Computed values

[RPBE ΔSCF on r2SCAN+rVV10 geometries] clean NiAl(110) slab, O atom (bonded to H and C, and to Al of the surface) of intact adsorbed HCOOH, surface coverage 1.08 nm⁻² (remark: not checked against measurements): ΔBE(O 1s) vs. O bonded to H and C in HCOOH(g), bare-surface work function added = -3.31 eV
[DD-PBE0 on HSE06 geometries] monoclinic HfO2 (P21/c), interstitial O, charge -1, spin 1/2, about C1 symmetry (remark: this charge is never the stable one): total spin-up minus spin-down population of the Hf atoms = -0.04 electrons, total spin-up minus spin-down population of the O atoms = 1.04 electrons
[r2SCAN+rVV10//rev-vdW-DF2] reaction Ru(dmpd)* + H* → Ru* + Hdmpd* on Ru(10-11), Hdmpd: 2,4-dimethyl-1,3-pentadiene, dmpd: 2,4-dimethylpentadienyl (remark: the same calculation in rev-vdW-DF2 missed its lab check; close to its periodic image, so may depend on the cell's size; the saddle is only one stage's, and another may be higher; DFT didn't follow the whole path; an earlier saddle may be higher): ΔE‡ from the separately adsorbed reactants = 1.52 eV
[RPBE on r2SCAN geometries] pentatitanium trisilicide (P63/mcm), vacancy-mediated migration of Na, on the Ti sublattice, in a pair with one Ti vacancy (remark: not checked against measurements): solute–vacancy binding energy (positive = attractive) = 0.17 eV
[RPBE] diffusion of the Co vacancy along the coincidence interface of Si-terminated CoSi2(111) with Ti(0001), heterointerface cell of 7:12 surface cells at 10.9°, Ti lattice strained to fit by -2.2% and -2.2% (remark: the same calculation in r2SCAN missed its lab check; an idealized interface; may depend on the cell's width; metastable, as the host can rebuild around the defect; not relaxed in its magnetic state; the interface was relaxed in a higher electronic state): migration energy along [-101] = 2.38 eV, migration energy along [1-21] = 2.38 eV, minimum migration barrier over directions, relative to the bulk value = 0.06 eV, migration barrier in the easiest direction minus the bulk's, plus the segregation energy = -0.20 eV
[HSE06 on r2SCAN geometries] amorphous InGaZnO4 of low density (4.75 g/cm³), O atom (bonded to 2 In and 1 Ga; 3.93 Å from the defect) at an O vacancy holding one H (charge +1; as H on metal; the missing O was bonded to 1 In and 2 Ga; nearest metals In at 2.0 Å, Ga at 2.7 Å, Ga at 2.9 Å, Zn at 3.2 Å and Zn at 3.3 Å) (remark: such values missed their lab check; a learned potential made the glass; includes a lasting rearrangement of the glass): ¹⁷O quadrupole coupling constant (C_Q) = 5.40 MHz
[harmonic transition-state theory on rev-vdW-DF2] ligand-elimination step CoCl* + H* → Co* + HCl* on Co(0001) (remark: this method missed its lab check on barriers; probably too high; no saddle, and the path may rise further): log10 of the forward rate constant in s⁻¹ at 200 °C, per site at unit coverages = -5.7, log10 of the forward rate constant in s⁻¹ at 300 °C, per site at unit coverages = -2.0, log10 of the forward rate constant in s⁻¹ at 400 °C, per site at unit coverages = 0.5, log10 of the backward rate constant in site⁻¹ s⁻¹ at 300 °C and unit coverages = 11.4
[PBEsol ΔSCF on r2SCAN+rVV10 geometries] low-cristobalite SiO2 (101) facet terminated by single silanols at 4.9/nm², O atom (in CH3O3S; bonded to S; accepting 2 H bonds from O) of the adsorbed product of the step OH* + MeSO3H → O3SMe* + H2O, surface coverage 0.61 nm⁻² (remark: not checked against measurements; the product may have lower forms): O 1s core-level shift vs. S-bonded O in gaseous MeSO3H = -0.06 eV
[r²SCAN] ZrSiO4 (I41/amd), Na migration by the interstitial mechanism, path: the lowest for long-range travel along one line, charge +1 (remark: not checked against measurements): E_m(ΔV/V_0 = -1.5%, hydrostatic strain) = 0.176 eV, E_m(ΔV/V_0 = +1.5%, hydrostatic strain) = 0.153 eV, migration energy at -2% biaxial strain in the (001) plane = 0.219 eV, migration energy at +2% biaxial strain in the (001) plane = 0.117 eV, migration energy at -1% strain under uniaxial stress along [100], most favorable orientation = 0.211 eV, migration energy at +1% strain under uniaxial stress along [100], most favorable orientation = 0.184 eV
[scalar-relativistic LDA] isolated neutral Ar–Sn atom pair, lowest-energy state found, with respect to the isolated atoms (remark: not checked against measurements): E_int at R = 1.2 Å = 69.30 eV, E_int at R = 1.3 Å = 47.58 eV, E_int at R = 1.4 Å = 32.48 eV, E_int at R = 1.5 Å = 22.04 eV, E_int at R = 1.6 Å = 14.89 eV, E_int at R = 1.8 Å = 6.675 eV
[r²SCAN] gallium nitride (P63mc), substitutional Si on the Ga site at the (0001) extrinsic stacking fault, in the q = +1 charge state: Q_Bader(Si), site nearest the fault plane = 3.13 e, d_NN(Si), site closest to fault plane = 1.782 angstrom, Bader charge of Si far from the fault = 3.14 e, nearest-neighbor distance of Si far from the fault = 1.783 angstrom
[ωB97X-D3(BJ)] formation of PtCl(CO)2 and HCl from PtCl2(CO)2 and a free H atom via gas-phase abstraction: entropy of reaction at 298 K and 1 bar = 64.0 J/(mol K), zero-point energy difference (products minus reactants) = 9.2 kJ/mol
[RPBE on r2SCAN+rVV10 geometries] one Pb atom on free-standing monolayer 1H-MoS2 with two neighbouring S vacancies in the upper face (remark: the same calculation in r2SCAN+rVV10 missed its lab check): E_b at the lowest-energy site, relative to the free atom (positive = bound) = 2.41 eV, ΔE_TS for atom permeation, referenced to the gas-phase atom = 3.83 eV, energy of the lowest-energy site referenced to the adatom on the pristine sheet = -1.82 eV, energy at the top of the pass-through path measured from the adatom state on the pristine monolayer = 4.43 eV
[CCSD(T)//ωB97X-D3(BJ)] gas-phase reaction CoCp(CO) + SiH3OH → CoH(OSiH3)Cp(CO), second reactant: a molecular model of a lone silanol, in its smallest model; surface modeled: silica (remark: not checked against measurements; its basis overbinds saddles with such heavy atoms, so the barrier is probably too low): ΔH‡ (298 K, singlet path, vs. separated reactants) = 31.4 kJ/mol
[HSE06 on r2SCAN geometries] amorphous 2:1:1 indium-gallium-zinc oxide, Zn atom (bonded to 5 O; 2.59 Å from the defect) at interstitial H (charge +1; as a hydroxyl; nearest metals Zn at 2.4 Å, In at 2.6 Å, Zn at 2.6 Å, Ga at 2.7 Å and In at 2.8 Å) (remark: such values missed their lab check; a learned potential made the glass; includes a lasting rearrangement of the glass): ⁶⁷Zn quadrupolar coupling constant C_Q = 7.8 MHz
[DD-PBE0] H_i in a-In-Ga-Zn-O (In:Ga:Zn = 2:1:3), sample #1, 162 atoms (remark: a learned potential made the glass; not checked against measurements): conduction band minimum minus the (+1/-1) transition level from the lowest formation energy over sites in each charge state (only the hydride included for -1) = -0.72 eV, E_c − E(+1/-1), lowest-energy site for each charge state = -0.58 eV
[BEEF-vdW on rescaled rev-vdW-DF2 geometries] C in place of one N atom 2.1 Å below the TiN(100) surface (remark: the same calculation in rev-vdW-DF2 missed its lab check on pure metals): substitution energy (C taken from gaseous CH4 minus 2 H2, N returned to gaseous NH3 minus 3/2 H2) = 1.63 eV, ΔE_seg (this site minus the equivalent site at 4.3 Å depth) = -0.12 eV
[rev-vdW-DF2] bare W(110) surface, ordered monolayer of the phosphonic acid C8H19O3P (R-PO(OH)2 → RPO3H* + ½ H2, R = octyl), 4.72 molecules per square nanometre, with 1 in the computational cell: count of tail torsion angles in the gauche state = 0 per cell, average number of bonds anchoring the adsorbate to the surface = 3 per molecule, mean O_ads–W_surf bond length = 2.27 angstrom
[PBEsol (partly with r2SCAN force constants) + T-matrix and Boltzmann transport] zinc-blende Ge0.5Si0.5, substitutional Ga on the Si site, ordered cell, defect charge -1, scattering by free carriers not included (remark: the same calculation in r2SCAN missed its lab check on dopants that give free carriers; the real, disordered material conducts heat much less well): defect concentration for a 10% reduction in lattice thermal conductivity at 300 K = 9.2e+18 cm⁻³, defect concentration for a 50% reduction in lattice thermal conductivity at 300 K = 1.8e+20 cm⁻³
[RPBE on r2SCAN geometries] gold (Fm-3m), Au-site Pb at the energy barrier top for 1/6[11-2] shear on (111) (remark: not checked against measurements): segregation energy at the site closest to the fault plane (negative = bound) = -0.124 eV
[scalar-relativistic r2SCAN] isolated neutral Se–Mo atom pair, lowest-energy state found, separate α and β spatial orbitals: S² expectation value at an internuclear distance of 2.2 Å = 6.18
[BEEF-vdW + harmonic transition-state theory on rescaled rev-vdW-DF2 geometries and vibrations] H out-diffusion at the Rh(100) surface, from the preferred subsurface site in the top 2.15 Å to the preferred adsorption site, at 1.7 H atoms per nm², without tunneling: log10 of the rate coefficient in 1/s at 200 °C = 9.4, log10 of the rate coefficient in 1/s at 300 °C = 10.0, log10 of the rate coefficient in 1/s at 400 °C = 10.5
[r2SCAN+rVV10] one Ne atom on free-standing graphene with a divacancy whose 4 rim atoms are replaced by O: ΔE_ZPE from the free gas to the transition state for permeation = 0.054 eV
[r2SCAN+rVV10//rev-vdW-DF2] Al(CH3CH(CH2)CH3)2(N(CH3)2) adsorbed on Al-terminated Al3Ti(110) (remark: the same calculation in rev-vdW-DF2 missed its lab check on binding energies): harmonic-oscillator adsorption free energy at 10 Pa, 200 °C = -0.42 eV, harmonic-oscillator adsorption free energy at 10 Pa, 300 °C = -0.11 eV, harmonic-oscillator adsorption free energy at 10 Pa, 400 °C = 0.20 eV
[ωB97M-V/SMD//B3LYP-D4] process H2O + Si(OH)2(NHSiH3)2 → SiH3(NH2) + Si(OH)3(NHSiH3) in the aqueous phase, undissociated solutes at 1 mol L⁻¹ in pure water, no explicit solvent molecules (remark: checked against only a few measurements): Δ_rG(25 °C) = -35.9 kJ/mol, Δ_rE (electronic) = -22.2 kJ/mol
[rev-vdW-DF2] SiCl3I* → SiCl3* + I* on Si-terminated TiSi(210) (b < c < a) (remark: this method missed its lab check): activation energy from the adsorbed reactant = 0.19 eV, transition-state energy relative to the gas-phase reactant = -0.66 eV
[transition-state theory on HSE06//r2SCAN+rVV10 with r2SCAN+rVV10's prefactor] single Al atom adsorbed on bare Si(100) in the p(2×2) asymmetric-dimer reconstruction (remark: the same calculation in r2SCAN+rVV10 missed its lab check on barriers; may depend on the cell and k-mesh): surface-diffusion hop rate per path, second-lowest-barrier direction, 25 °C = 140 s⁻¹, surface-diffusion hop rate per path, second-lowest-barrier direction, 100 °C = 21000 s⁻¹, surface-diffusion hop rate per path, second-lowest-barrier direction, 250 °C = 6.7e+06 s⁻¹, surface-diffusion hop rate per path, second-lowest-barrier direction, 400 °C = 1.6e+08 s⁻¹
[ωB97X-D3(BJ)] gaseous Mo(NtBu)Br2⁻, quartet, anion of: dibromo(tert-butylimido)molybdenum (remark: a ground state's spin is unsure): distance between Mo and N = 1.754 angstrom, central atom–ligand distance d(Mo–Br) = 2.543 angstrom, bond angle ∠(Br–Mo–Br) = 110 deg, minimum Br-Mo-N angle = 120 deg, maximum Br–Mo–N valence angle = 121 deg
[CCSD(T)//PBE0-D3(BJ)] gas-phase reaction TaI5 + SiH4 → TaHI4 + SiH3I (remark: not checked against measurements): reaction enthalpy at 298 K = 31.4 kJ/mol
[r2SCAN + transition-state theory with r2SCAN vibrations] lutetium monosilicide (Cmcm), 0.2 at.% Lu-rich (remark: this method missed its lab check on diffusion in compounds; a lower path may exist): Arrhenius activation energy of the c-axis mass-transport diffusion coefficient of Si (not the tracer coefficient) at 300 °C = 1.26 eV, log10 D_Si (cm²/s) at 100 °C, ∥ c, net transport, not tracer = -19.7, log10 D_Si (cm²/s) at 300 °C, ∥ c, net transport, not tracer = -13.8, log10 D_Si (cm²/s) at 400 °C, ∥ c, net transport, not tracer = -12.1, c-axis diffusion prefactor D_0 for net mass transport of Si (non-tracer) = 0.002 cm²/s, activation volume ΔV* of the net-transport diffusion coefficient of Si along c (not the tracer coefficient) = 0.46 atomic volumes
[rev-vdW-DF2//r2SCAN+rVV10] amorphous Si3N4, surface groups: 4.3 NH2/nm² + 4.3 NH/nm², tetraisopropoxohafnium adsorbed on a full inhibitor layer of acetic acid (bound by AcOH + NH2* → C2H3O2* + NH3; 4.3 per nm²), 1.16 nm² periodic slab model (remark: not checked against measurements; crowded by its periodic images; one patch of a glass that a learned potential made; the slab has a lower form): molecular ΔE_ads (negative for binding) = -0.85 eV
[RPBE//PBE0-D3(BJ)] the gas-phase reaction NCCHO → HCO + CN (remark: not checked against measurements): reaction enthalpy at 298 K = 406.3 kJ/mol